DFT results

Q: What does r2SCAN+rVV10 give for CrAsS4 (C2/m)?
A: The nearest-neighbour bond length d(As–S) is 2.34 Å and the nearest-neighbour bond length d(Cr–S) is 2.36 Å.

Q: What does r2SCAN+rVV10 give for Co2AsTe2 (No. 194)?
A: The Im ε_inter at ħω = 3 eV is 14 and the Im ε_inter at ħω = 5 eV is 8.9.

Task: estimate the DFT-r2SCAN result for barium hexafluoroplatinate(IV) (No. 148).
Answer: ΔEf -2.68 eV atom⁻¹

Task: estimate the DFT-r2SCAN result for InCr5Se8 (No. 12).
Answer: convex hull distance ΔE_hull 16 meV per atom, crystal binding energy relative to isolated atoms 3.65 eV atom⁻¹ and ρ_calc 5.51 g/cm3

Task: estimate the r2SCAN+rVV10 result for RbKSnSe3 (No. 2).
Answer: 5p orbital population per Sn atom (occupied states) 2.1, 4p orbital population per Se atom (occupied states) 4.8 and mean energy of the filled selenium 4p states measured from the valence band edge -1.22 eV

Task: estimate the DFT-r2SCAN result for Mg2HfNi9 (R-3m).
Answer: mean Bader atomic volume of magnesium 5.5 Å^3, mean Bader atomic volume of hafnium 13.7 Å^3 and mean Bader atomic volume of nickel 14.0 Å^3

Task: estimate the DFT-r2SCAN result for Y2Pd4Ga3Al (P-4m2).
Answer: Im ε_inter at ħω = 3 eV 7.4 and Im ε_inter at ħω = 5 eV 6.5

Task: estimate the DFT-r2SCAN result for Sr2Au3In4Bi (No. 115).
Answer: real dielectric function ε1(633 nm) -6.9 and imaginary part of the dielectric function at 633 nm 16

Task: estimate the r2SCAN+rVV10 result for Y6Bi3Sb2Te (No. 12).
Answer: real dielectric function ε1(633 nm) 11 and imaginary part of the dielectric function at 633 nm 11

Task: estimate the DFT-r2SCAN result for CrPd4Pt3 (No. 71).
Answer: ρλ product along the least favorable axis 11.8 ×10⁻¹⁶ Ω m²

Q: What does DFT-r2SCAN give for Au3PoO6 (No. 12)?
A: The total magnetic moment per atom is 0.00 Bohr magnetons per atom.

Task: estimate the r2SCAN+rVV10 result for Rb2MgUTe4 (No. 10).
Answer: saturation magnetization 0.081 T and electron spin polarisation at εF 100 %

Task: estimate the DFT-r2SCAN result for KBC9N3F5 (No. 14).
Answer: average partial charge on potassium by Bader partitioning 0.91 e, average partial charge on boron by Bader partitioning 2.09 e, average partial charge on carbon by Bader partitioning 0.50 e, average partial charge on nitrogen by Bader partitioning -1.37 e and average partial charge on fluorine by Bader partitioning -0.67 e

Task: estimate the DFT-r2SCAN result for the 121Sb Mössbauer spectrum of Nd3SbO7 (No. 63).
Answer: Sb Mössbauer shift δ (w.r.t. InSb) 8.08 mm/s, Sb Mössbauer quadrupole coupling constant e²qQ -5.00 mm/s, Sb-site Vzz 11.4 ×10²¹ V/m² and EFG asymmetry parameter η at the Sb site 0.13

Task: estimate the r2SCAN+rVV10 result for PtP2S6 (C2).
Answer: shear modulus of elasticity 19.7 GPa, elastic modulus 49.2 GPa, Poisson's ratio (μ) 0.25, ρ_calc 4.00 g/cm3, bulk modulus 26.3 GPa and A^U 5.6

Task: estimate the DFT-r2SCAN result for TiCoB (No. 62).
Answer: CIE L* 80, CIELAB a* (+ red, − green) 1, yellowness (b*) 2 and CIELAB chroma 2

Task: estimate the r2SCAN+U result for CrTiF6 (No. 2).
Answer: elastic stiffness constant C45 4.8 GPa, elastic stiffness constant C46 -3.5 GPa and elastic stiffness constant C56 32.5 GPa

Q: What does GW (G0W0 from r2SCAN) give for wolframite InTaO4 (P2/c)?
A: The theoretical minimum vertical gap between the valence and conduction bands is 5.91 eV, the Z factor at the valence band edge is 0.77, the Z_CBM is 0.82, the theoretical band gap in the presence of spin-orbit coupling is 5.70 eV and the theoretical smallest same-k valence-to-conduction gap with SOC is 5.90 eV.

Q: What does r2SCAN+rVV10 give for HgV4Te8 (No. 216)?
A: The ΔEf is -0.45 eV atom⁻¹.

Q: What does DFT-r2SCAN give for Ti4FeCo (No. 123)?
A: The CIE L* is 79, the CIELAB a* (+ red, − green) is -1, the yellowness (b*) is 3 and the CIELAB chroma is 3.

Q: What does DFT-r2SCAN give for Ca4RhCu (No. 15)?
A: The PDOS(EF) of calcium 3d orbitals per eV per atom of Ca is 0.39, the PDOS(EF) of rhodium 4d orbitals per eV per atom of Rh is 0.18 and the PDOS(EF) of copper 3d orbitals per eV per atom of Cu is 0.037.

Q: What does DFT-r2SCAN give for Ti6Ni7Ga16 (No. 225)?
A: The 3d orbital population per Ti atom (occupied states) is 3.0, the DOS-weighted average of E − EF over occupied Ti 3d states is -1.81 eV, the 3d orbital population per Ni atom (occupied states) is 8.9, the DOS-weighted average of E − EF over occupied Ni 3d states is -2.51 eV, the 4s orbital population per Ga atom (occupied states) is 1.1 and the DOS-weighted average of E − EF over occupied Ga 4s states is -7.45 eV.

Task: estimate the r2SCAN+rVV10 result for silver dicyanamide (No. 152).
Answer: VB1–VB2 splitting 0.00 eV

Q: What does DFT-r2SCAN give for CuZn3O(PO4)2 (No. 12)?
A: The me* along b is 6.3 m0 and the effective electron mass in the a direction is 39 m0.

Task: estimate the DFT-r2SCAN result for Ti2FeAl2 (No. 141).
Answer: Ti-site Vzz 5.49 ×10²¹ V/m², EFG asymmetry parameter η at the Ti site 0.39, magnitude of e²qQ/h at the Ti site 32.8 MHz, Ti NQR frequency ν_NQR (highest line) 6.92 MHz, Fe-site Vzz 2.09 ×10²¹ V/m² and EFG asymmetry parameter η at the Fe site 0.00

Task: estimate the DFT-HSE06 result for Sb4Te2S (No. 166).
Answer: theoretical band gap in the presence of spin-orbit coupling 0.19 eV

Q: What does r2SCAN+U give for KCeMnWO6 (R3m)?
A: The nearest-neighbour bond length d(W–O) is 1.86 Å, the nearest-neighbour bond length d(Mn–O) is 2.08 Å, the nearest-neighbour bond length d(Ce–O) is 2.36 Å and the nearest-neighbour bond length d(K–O) is 2.75 Å.

Task: estimate the DFT-r2SCAN result for marcasite lithium superoxide.
Answer: energy offset ΔE to the next same-spin valence band 0.18 eV

Q: What does DFT-r2SCAN give for CuAg12Au5 (No. 12)?
A: The 3d orbital population per Cu atom (occupied states) is 9.8, the DOS-weighted average of E − EF over occupied Cu 3d states is -2.34 eV, the 4d orbital population per Ag atom (occupied states) is 9.9, the DOS-weighted average of E − EF over occupied Ag 4d states is -4.73 eV, the 5d orbital population per Au atom (occupied states) is 9.8 and the DOS-weighted average of E − EF over occupied Au 5d states is -4.36 eV.

Task: estimate the DFT-r2SCAN result for Sc2Cu3Ga (Fmmm).
Answer: reflectance at 450 nm 45 %, reflectance at 550 nm 51 %, reflectance at 633 nm 64 % and reflectance at 650 nm 65 %

Q: What does r2SCAN+rVV10 give for C6H26N4O10S2 (No. 2)?
A: The effective electron mass at 14° to the b* axis is 1.1 m0, the effective electron mass at 14° to the [101] direction is 1.6 m0 and the effective electron mass at 11° to the [10−1] direction is 1.6 m0.

Task: estimate the r2SCAN+rVV10 result for LiGeSbTe3 (No. 156).
Answer: average partial charge on lithium by Bader partitioning 0.89 e, average partial charge on germanium by Bader partitioning 0.46 e, average partial charge on antimony by Bader partitioning 0.66 e and average partial charge on tellurium by Bader partitioning -0.67 e